* the aqueous oxidation of the Ge-Ge bond of GeH2(GeH3)-GeH3 (a cluster model of germanium) by H2O2 with HCl, 3 further explicit waters, etchant at 1 mol/L, its parts already together, one-step oxidation: B3LYP-D4/C-PCM (remark: this method missed its lab check; ωB97M-V's barriers for Ge and SiGe are far above those from measured etch rates) Gibbs free energy increase at 25 °C between the two points that define the ωB97M-V barrier 130.5 kJ mol⁻¹
* PZT 50/50 in R3m, #160, substitutional P impurity at the O site (PO), Wyckoff site 9b, coordinated by 1 Zr, 1 Ti and 1 Pb at an average distance of 2.19 Å: r2SCAN Bader charge on P for defect charge state q = +5 1.89 e, Bader charge on P for defect charge state q = +3 1.16 e, Bader charge on P for defect charge state q = -1 -1.22 e
* SiC in F-43m, Si on C's site at the intrinsic stacking fault on (111), charge 0: PBEsol on rescaled r2SCAN geometries (VASP) (remark: not checked against measurements) segregation energy at the site closest to the fault plane (negative = bound) -0.023 eV, minimum segregation energy among sites near the fault, negative if attractive -0.025 eV
* H₂ on Mo(110): detailed balance with unit sticking on r2SCAN+rVV10//rev-vdW-DF2 (remark: the same calculation in rev-vdW-DF2 missed its lab check on binding energies) log10 of the desorption rate constant in s⁻¹ at 200 °C 9.5, log10 of the desorption rate constant in s⁻¹ at 300 °C 10.3, log10 of the desorption rate constant in s⁻¹ at 400 °C 10.9
* a free-standing (001) film of 6 cation layers cut from polar orthorhombic (Pca21) HfO2, polar axis c, with 1 × (F⁻ added on the positive face and O replaced by F on the negative face) per 26 Å² cell: one-shot HSE06 on r2SCAN+rVV10 orbitals and geometries (remark: not checked against measurements; the k-mesh can miss a band edge) χ (bulk CBM, P⁺ surface) 1.27 eV, electron affinity (EA) based on the bulk conduction band edge, on the face with negative polarisation charge 2.24 eV
* CH₃CHC* → CH₂CHC* + H* on Ir(211): optB88-vdW//rev-vdW-DF2 (remark: the same calculation in rev-vdW-DF2 missed its lab check) forward barrier E_a,fwd, referenced to the adsorbed reactant 0.59 eV
* lone manganese atom on a free-standing one-layer h-BN membrane with a 21.8° pentagon/heptagon tilt grain boundary of the B-B bonded type, adsorbed state reached from the upper face, periodic substrate layer of 96 atoms: HSE06+rVV10 on r2SCAN+rVV10 geometries (remark: the cell has a second, opposite boundary) HOMO energy relative to the vacuum level on the atom's side -4.04 eV, lowest unoccupied eigenvalue aligned to the electrostatic vacuum potential on the atom's side -2.28 eV
* second transition state (TS2) for breaking the Si-N bond of the Si3N4 model cluster Si(NH₂)₂F-NHSiH₃ with H₃PO₄ in water, 3 further explicit waters, etchant at 1 mol/L, associative path; at this point: 2 H transfers: B3LYP-D4/C-PCM length of the Si–N bond to the leaving group 1.718 Å, magnitude of the imaginary vibrational frequency 1065 cm^-1
* the gas-phase dissociative electron attachment e⁻ + Si3Cl8 → SiCl3SiCl2SiCl2 + Cl⁻, parent molecule: octachlorotrisilane: PBE0-D3(BJ)//ωB97X-D3(BJ) (remark: not checked against measurements) thermodynamic threshold (T = 0 K) 0.92 eV
* amorphous In-Ga oxide (In:Ga = 1:1), In atom (bonded to 6 O; 3.77 Å from the defect) at interstitial H (charge +1; as a hydroxyl; nearest metals Ga at 2.5 Å, Ga at 2.6 Å, In at 2.7 Å, In at 3.0 Å and In at 3.0 Å): HSE06 on r2SCAN geometries (remark: such values missed their lab check, which had only other elements; a learned potential made the glass) ¹¹⁵In quadrupolar coupling constant C_Q 322 MHz
* α-quartz SiO2 in P3221, interstitial H, net spin 1 μB at charge 0 and 0 μB at charge -1: HISS + one-dimensional multiphonon theory with HSE06 coupling (remark: one charge is never the lowest (negative U); one vibration describes it poorly; from an extrapolated curve; other routes probably dominate; such values missed their lab check badly, and real capture can be far faster) σ_p(T = 300 K) for direct multiphonon capture of a hole at a defect of charge -1 1.3e-22 cm²
* Si-substituted Hf₀.₅Zr₀.₅O₂ with the tetragonal P42/nmc structure and an Si cation fraction of 6.25%, epitaxially strained to the (001) plane of the polar phase at +2% biaxial strain, in its own lowest-energy orientation, single Hf₁₅Zr₁₅Si₂O₆₄ SQS: r2SCAN+rVV10 (remark: the tetragonal cell is distorted, and is tetragonal only on average) mass density 7.733 g/cc, effective infrared-active mode frequency 284 cm^-1
* gas-phase electron-impact dissociative ionization e + ZrCl₄(C₂H₄) → ZrCl₃(C₂H₄)⁺ + Cl + 2e: ωB97M-V//ωB97X-D3(BJ) (remark: not checked against measurements) thermodynamic threshold (T = 0 K) 11.21 eV
* low-density amorphous structure of InGaZnO₄ at 4.75 grams per cubic centimetre, Zn atom (with a share of the trapped electrons; neighbours O at 1.85 and 2.05 Å; nearest metal In at 2.53 Å; 2.18 Å from the defect) at an O vacancy (charge 0; the missing O was bonded to 1 In and 2 Zn; nearest metals In at 2.0 Å, Zn at 2.2 Å, Zn at 2.6 Å, Ga at 3.1 Å and Ga at 3.3 Å): r2SCAN (remark: a learned potential made the glass; includes a lasting rearrangement of the glass) number of s electrons gained within the atom's sphere on introducing the defect 0.08
* O vacancy in an orthorhombic-phase Hf₀.₅Zr₀.₅O₂ stack with TiN(111) top and bottom electrodes and an additional 5.6 O atoms/nm², site bound to 2 Hf and 1 Zr in the o-Hf₀.₅Zr₀.₅O₂ layer, 7.1 Å away from the electrode's terminating plane at interface 1, defect density 6.3 × 10¹³ cm⁻²: r2SCAN (remark: one site in one model; another charge is nearly as low) Bader electron transfer from the defect to the electrode -0.01, distance between the closest Hf and Zr atoms across the vacancy 3.21 Å
* indium zinc oxide (amorphous, 1 In per 3 Zn), H atom (neighbours Zn at 1.65 Å (which has 4 O), Zn at 1.68 Å (3 O); nearest O at 2.53 and 2.75 Å) at an O vacancy holding one H (charge -1; as H on metal; the missing O was bonded to 4 Zn; nearest metals Zn at 1.3 Å, Zn at 1.7 Å, Zn at 1.7 Å, Zn at 2.8 Å and In at 3.3 Å): r2SCAN (remark: such values missed their lab check, which had only other elements; a learned potential made the glass; it may ionize in a larger cell; metals trap two of the electrons, and in HSE06 such forms are almost never as stable as charge +1; includes a lasting rearrangement of the glass) ²H QCC (C_Q) 0.064 MHz, electric-field-gradient (EFG) asymmetry η 0.43
* zinc oxide, substitutional Ti impurity at the Zn site (TiZn): DD-RSH-CAM (remark: this method missed its lab check on levels) emission linewidth at 300 K for hole capture by the +1 charge state 0.80 eV
* dissociation of adsorbed SiN into adsorbed N and Si on Rh(211): r2SCAN+rVV10//rev-vdW-DF2 (remark: not checked against measurements; the slab's lower magnetic state isn't used) reaction energy with each species adsorbed separately -0.66 eV
* Si-O bond breaking (Ti silicate cluster: Si(OH)₃-OTi(OH)₃, etching species: OH⁻, solvent: water), 1 M etchant, 3 more waters treated explicitly, associative channel: r2SCAN-D4/SMD//B3LYP-D4 (remark: this method missed its lab check; the metal has fewer neighbors than in many solids, so may react far more easily than its film; the metal may hold too few waters; forms with a further bridge, which can be much lower, were left out) ΔG‡(25 °C, largest rise from reactants or any earlier minimum) 72.9 kJ mol⁻¹, base-10 logarithm of the per-bond Eyring rate in s⁻¹ at 25 °C and an etchant concentration of 1 mol L⁻¹ 0.0
* the gas-phase dissociative electron attachment e⁻ + Sc(SiH3)3 → Sc(SiH3)2 + SiH3⁻: CCSD(T)//ωB97X-D3(BJ) (remark: not checked against measurements) thermodynamic threshold (T = 0 K) 1.04 eV
* SiPh(OMe)3 adsorbed on bare α-MoO3(010), molecular adsorbate, areal density 0.77 nm⁻²: r2SCAN+rVV10 (remark: not checked against measurements) E_ads (negative for stable adsorption) -0.58 eV
* beta-silicon nitride, N self-interstitial (Nᵢ), charge -2, spin 1/2, about C1 symmetry, nucleus: Si with 5 N at 1.76 to 1.86 Å, 1.76 Å from the atom with the most spin: HSE06 (remark: this charge is never the stable one; the isotropic part lacks core polarization) A_iso(²⁹Si) 28.6 MHz, silicon-29 dipolar hyperfine coupling constant (A∥ − A_iso)/2 -0.69 MHz
* Al3Zr in I4/mmm, randomly placed Zr atoms on Al sites, D023 structure, 5.8 per 100 lattice sites, or 8% of the Al sites: r2SCAN on PBEsol geometries N(E_F) 0.35 states/(eV atom)
* aqueous conversion of [CrF(H2O)5]⁺ (octahedral, quintet) to [CrF(H2O)3]⁺ (square planar, quintet), H₂O(l) used to balance the equation: r2SCAN-D4/SMD//B3LYP-D4 with no outer waters (remark: not checked against measurements) ΔG°(25 °C) -3.5 kJ mol⁻¹